Computed values

1. amorphous SiO2 surface bearing 4.1 OH groups per nm², reaction O-H* + Ru(EtCp)(NC4H4) → O-Ru(EtCp)* + pyrrole (Ru(EtCp)(NC4H4) = (ethylcyclopentadienyl)(pyrrolyl)ruthenium) at a full inhibitor layer of bis(dimethylamino)dimethylsilane (bound by SiMe2(NMe2)2 + H* → SiC4H12N* + C2H7N; 2.1 per nm²), less one molecule per cell,, 10 Pa gas pressure, 1.45 nm² cell: transition-state theory on optB88-vdW//r2SCAN+rVV10 (remark: not checked against measurements; one patch of a glass that a learned potential made; the reference layer relaxed to a lower form; the slab has a lower form; with estimated vibrations) Arrhenius activation energy for desorption of the gaseous product at 250 °C 1.14 eV, decadic logarithm of the rate constant for release of the gaseous product from the surface in s⁻¹ at 250 °C 6.7